Cs2BaPb2Te4 [C2/m] (+3.6% shear strain between [001] and [010]) was studied in PBEsol, where its hole mass (harmonic mean over directions) equals 0.979 m_e, its energy relative to the unstrained cell equals 1.144 meV/atom and its shear stress equals 0.243 GPa. Within HSE06+D3, C5FeO5 [C2/c] (remark: doubtful) is found to have a hole mass (harmonic mean over directions) of 6.818 m_e. Within PBEsol, BeZn3Te3S [R3m] is found to have a hole mass (harmonic mean over directions) of 0.300 m_e. Within rVV10, Si2HCl5 [P21/c] (+1.2% uniaxial strain along [001]) is found to have a hole mass (harmonic mean over directions) of 2.621 m_e, an energy relative to the unstrained cell of 0.126 meV/atom and a uniaxial stress, positive in tension of 0.130 GPa. MgCd2Hg2Se5 [I-4m2] was studied in MS-PBEl, where its hole mass (harmonic mean over directions) equals 0.153 m_e. Within vdW-DF-C09, InAl2B2Sb4As [Imm2] is found to have a hole mass (harmonic mean over directions) of 0.153 m_e. Within PBEsol, In5Ga3S8 [Pm] (remark: doubtful) is found to have a hole mass (harmonic mean over directions) of 0.567 m_e. Within r2SCAN+rVV10, As4Se2S3 [C2/c] (-3.6% uniaxial strain along [100], other dimensions held) is found to have a hole mass (harmonic mean over directions) of 0.368 m_e and a median energy of the optical transitions of 3.869 eV. Cd3Zn2STe4 [Cm] (at 2 GPa) was studied in GLLB-SC, where its hole mass (harmonic mean over directions) equals 0.239 m_e. Sr2PbSb2 [Cmc21] was studied in vdW-DF-cx, where its hole mass (harmonic mean over directions) equals 0.297 m_e. PbZrO3 [Pbam] (+3% biaxial strain in the (001) plane, other dimensions held) was studied in PBEsol, where its hole mass (harmonic mean over directions) equals 0.716 m_e, its energy relative to the unstrained cell equals 20.39 meV/atom and its mean in-plane stress, positive in tension equals 6.763 GPa. SnGeSe2 [Pm] was studied in LDA, where its hole mass (harmonic mean over directions) equals 0.331 m_e. CsGeTaS5 [P-1] was studied in r²SCAN (remark: doubtful), where its hole mass (harmonic mean over directions) equals 1.107 m_e. HfZrSnO6 [I4mm] was studied in r²SCAN, where its hole mass (harmonic mean over directions) equals 0.889 m_e. Within r²SCAN, tetragonal SrSnO3 (remark: doubtful) is found to have a hole mass (harmonic mean over directions) of 1.799 m_e. KLaSn2O6 [P4/mmm] (+2.4% uniaxial strain along [100]) was studied in PBEsol (remark: doubtful), where its hole mass (harmonic mean over directions) equals 1.797 m_e.